Simulation summary

reaction Rh(Me-amd)(CO)2* → Rh(Me-amd)(CO)* + CO* on Rh(111) precovered with 10.2 Si per nm², 1.57 nm² cell, Me-amd: N,N'-dimethylacetamidinate / rev-vdW-DF2 (remark: the barrier may be too high, as the path starts above the reactants' lowest state) / Rh-C bond length in the transition state (breaking bond): 2.83 angstrom / transition-state imaginary-mode wavenumber with immobile slab atoms, sign dropped: 107 cm-1 / Q_ads^TS (Bader, net): -1.62 e / zero-point vibrational energy correction to the forward reaction barrier: -0.03 eV